Calculated properties

Compound, Symmetry, System, Method, Remark, Result
the product complex of the gas-phase protolysis RhCp(CO)2 + HCl → RhCl(CO)2 + CpH, -, singlet, ωB97X-D3(BJ), -, "entropy minus the summed entropies of the isolated reactants, all at 1 bar and 298 K -137.1 J/(mol K); sum of Hirshfeld charges on the atoms of the first reactant 0.29 e"
molybdenite (MoS2), P6_3/mmc, "complex formed by sulfur-site oxygen and molybdenum-site tantalum, 2H phase, experimental lattice parameters, -1 charge state, Cs symmetry", HSE06, -, O-Ta bond distance at the defect site 2.047 angstrom
cleavage of the ZrCl2–NH2 bond in gas-phase ZrCl2(NH2), -, -, ωB97M-V//ωB97X-D3(BJ), not checked against measurements, D_0 4.56 eV
"tetragonal (P42/nmc) HfO2 with Gd on 6.25% of the cation sites, Sc on 6.25% of the cation sites and compensating vacancies on 3.12% of the O sites", -, "stress-free, one quasi-random Hf28Gd2Sc2O62 cell", PBEsol, "the same calculation in r2SCAN+rVV10 missed its lab check; the tetragonal cell is distorted, and is tetragonal only on average", total energy relative to the ferroelectric orthorhombic phase (Pca21) -9.6 meV per formula unit
the Al vacancy on Al/Ta-terminated D022 Al3Ta(112), -, ideal cut, PBEsol, the same calculation in r2SCAN missed its lab check on pure metals' adatoms; its lowest form is Ta vacancy plus Ta on Al's site, "migration barrier along [11-1] 2.04 eV; activation energy for diffusion along [11-1] (formation + migration), stoichiometric crystal at 300 °C 3.20 eV; Em along [11-1] (from the lowest metastable state on the path) 1.15 eV; migration barrier perpendicular to [11-1] 1.78 eV; effective diffusion barrier across [11-1], formation energy plus migration barrier, stoichiometric crystal at 300 °C 2.95 eV; migration energy perpendicular to [11-1] referenced to the lowest metastable state on the path 0.89 eV"
Si, -, "complex formed by carbon on a lattice site and carbon in an interstitial position, charge -1, spin 1/2, about C2v symmetry, nucleus: Si with 4 Si at 2.35 to 2.36 Å, 9.24 Å from the atom with the most spin, mean of 4 alike", PBEsol on HSE06 geometries, "rough, as it's sensitive to the k-mesh; the isotropic part lacks core polarization", isotropic HFCC of ²⁹Si -6.57 MHz; ²⁹Si anisotropic hyperfine parameter b (with A∥ = a + 2b) -0.13 MHz
hydrogenated amorphous silicon carbon nitride (SiCN:H) with 39 at.% H (model composition Si36N22C28H54), -, "one N2 molecule, site of lowest insertion energy in one supercell, nearest atom of the unperturbed glass 2.17 Å from its center, tightest contact N–H 2.57 Å", r2SCAN+rVV10, not checked against measurements; the glass is a bond-switching model, E(host + dissolved gas) − E(host) − E(free gas) -0.16 eV; ZPE correction to E_sol 0.03 eV
amorphous phase of In-Ga-Zn-O with 4:2:3 cation stoichiometry, -, "O atom (bonded to 1 In and 2 Ga at 1.85 to 2.08 Å), quenched sample no. 1, free of defects", HSE06 on r2SCAN geometries, such values missed their lab check; a learned potential made the glass, ¹⁷O quadrupole coupling C_Q (eQV_zz/h) 5.84 MHz
P21/c ZrO2 co-doped with 6.25% Nb on the cation sublattice and 3.12% N on the anion sublattice, -, "stress-free, Zr30Nb2O62N2 SQS supercell, one configuration", r2SCAN+rVV10, not checked against measurements, shortest edge length of the pseudo-cubic unit cell 5.121 angstrom; intermediate pseudocubic lattice parameter 5.215 angstrom; longest pseudocubic axis 5.299 angstrom
InGaZnO4, P2/m, "complex formed by oxygen-site nitrogen and a missing zinc atom, Ga and Zn ordered in rows, charge -2, spin 1/2, on the O site with 2 Ga and 2 Zn at a mean 2.03 Å, about Cs symmetry, nucleus: Zn with 1 N at 1.95 Å and 4 O at 2.00 to 2.15 Å, 1.95 Å from the atom with the most spin", DD-PBE0 on HSE06 geometries, the isotropic part lacks core polarization, ⁶⁷Zn Fermi contact parameter a -29.5 MHz; b(⁶⁷Zn) (hyperfine convention A∥ = a + 2b) -1.27 MHz
O vacancy close to the interface of polar 4H-SiC surfaces with nitrided SiO2, -, "0.4 Å into the amorphous SiO2 from interface 1, the Si face, (0001), of 4H-SiC against nitrided SiO2, total charge 0, reaction: Si-Si + H2 → Si-H + H-Si", HSE06 + transition-state theory with a kT/h prefactor, one path at one site in one model; may include a change elsewhere in the stack; not checked against measurements, log10(kf/s⁻¹) with zero-point energy correction at 125 °C -11.6; log10(kf/s⁻¹) with zero-point energy correction at 400 °C -1.4; log10 of the ZPE-corrected reverse rate constant in s⁻¹ at 125 °C -13.5; log10 of the ZPE-corrected reverse rate constant in s⁻¹ at 400 °C -2.5
the gas-phase dissociative ionization e⁻ + GeH3Cl → GeH2Cl + H⁺ + 2 e⁻, -, -, PBE0-D3(BJ)//ωB97X-D3(BJ), not checked against measurements, minimum energy thermochemically required for the reaction at 0 K 17.01 eV
potassium–cadmium neutral-atom pair in isolation, -, "lowest state found, impact parameter b = 0, vs. Ecm", scalar-relativistic CCSD(T), not checked against measurements, apsis of the collision at 1000 eV 0.592 angstrom; apsis of the collision at 3000 eV 0.4008 angstrom
amorphous In-Ga-Zn oxide (In:Ga:Zn = 10:1:1), -, "In atom (bonded to 5 O; 2.53 Å from the defect) at interstitial H (charge -1; as a hydroxyl; nearest metals In at 2.4 Å, In at 2.5 Å, In at 2.5 Å, In at 2.6 Å and In at 3.1 Å)", r²SCAN, "such values missed their lab check, which had only other elements; a learned potential made the glass; it may ionize in a larger cell; metals trap two of the electrons, and in HSE06 such forms are almost never as stable as charge +1; includes a lasting rearrangement of the glass", ¹¹⁵In quadrupolar coupling constant C_Q 328 MHz; EFG tensor asymmetry 0.55
reaction of adsorbed AlH(CH3)2 with adsorbed TiBr4 to give adsorbed AlH(CH3)2Br and adsorbed TiBr3 on Al-terminated γ-TiAl(110), -, -, rev-vdW-DF2, "the barrier may be too low, as DFT didn't follow the whole path", "Ti-Br bond length in the transition state (breaking bond) 4.68 angstrom; Al–Br distance in the transition state, forming bond 2.33 angstrom; absolute value of the transition-state imaginary frequency, frozen slab 72 cm^-1; net Bader charge on the adsorbate in the activated complex -1.82 e; ZPE correction to Ea,fwd 0.00 eV"
the reaction CH3CHCH3* → CH3CCH3* + H* on Ni/Si-terminated NiSi(111), -, -, RPBE//rev-vdW-DF2, not checked against measurements, reaction energy at infinite separation of the adsorbed species 0.58 eV
wurtzite-type ZnO with magnesium substituted on 75% of the cation sites, -, "stress-free, Mg36Zn12O48 SQS supercell, one configuration", PBEsol, not checked against measurements, a lattice parameter 3.274 angstrom; lattice constant c 5.106 angstrom
aluminum–nickel neutral-atom pair in isolation, -, in the lowest electronic state located, scalar-relativistic r2SCAN, -, ε_HOMO(R = 0.2 Å) -3.55 eV; ε_HOMO(R = 0.25 Å) -2.65 eV; ε_HOMO(R = 0.3 Å) -2.39 eV; ε_HOMO(R = 0.35 Å) -2.28 eV; ε_HOMO(R = 0.4 Å) -2.53 eV; ε_HOMO(R = 0.45 Å) -4.23 eV
W(110) with 3.5 Br per nm² on its terrace, -, "etch step *WBr2 + *Br → WBr3(g) (the W is an adatom, and takes Br from the terrace), 1.13 nm² cell", r2SCAN+rVV10, -, zero-point-energy contribution to the activation barrier -0.01 eV
CH3 adsorbed on OH-terminated amorphous SiO2 (4.1 OH nm⁻²), -, "coverage 0.69 × 10¹⁴ cm⁻², molecular state", ωB97M-V//r2SCAN+rVV10, "the same calculation in r2SCAN+rVV10 missed its lab check; one small patch, and a learned potential made the glass; the surface is metastable, as it has a lower form", "energy of adsorption, negative when adsorption is favorable -0.14 eV"
AlN, -, aluminum-site rhenium, r2SCAN with HSE06 band edges, -, minimum stable charge q_min -2 e
SrPtSb, P-6m2, crystal structure from r2SCAN, r2SCAN+SOC + Boltzmann transport with a constant mean free path, "the same calculation in r2SCAN missed its lab check; without dispersion, so weakly bound layers or chains may lie too far apart; so anisotropic that a polycrystal's value can lie far from the mean", "ordinary Hall effect (OHE) coefficient in a weak a-axis magnetic field at 295 K (negative for electrons) 3.50 ×10⁻¹⁰ m³/C; weak-field ordinary Hall constant at 295 K for a c-axis field (positive if hole-like) 4.29 ×10⁻¹⁰ m³/C; ordinary ⟨RH⟩ (295 K, B → 0, orientation average) 3.76 ×10⁻¹⁰ m³/C"
CH3(ads) on TiN(100) with N/Ti termination, -, -, optB88-vdW//rev-vdW-DF2, the same calculation in rev-vdW-DF2 missed its lab check on binding energies, "harmonic ΔG_ads at 200 °C, 10 Pa -0.74 eV; harmonic ΔG_ads at 300 °C, 10 Pa -0.52 eV; harmonic ΔG_ads at 400 °C, 10 Pa -0.30 eV"
cell of 8 TiO2 units in the α-PbO2 structure with 1 Ti exchanged for V and 1 O for N, -, "most stable of the configurations tested, unstressed, P1 space group", r2SCAN+rVV10, not checked against measurements; the α-PbO2-type cell's phonons weren't tested, min. lattice const. 4.523 angstrom; intermediate unit-cell length 4.871 angstrom; longest unit-cell edge 5.511 angstrom; volume per f.u. 30.35 Å³; maximum displacement d_max from ideal sites 0.14 angstrom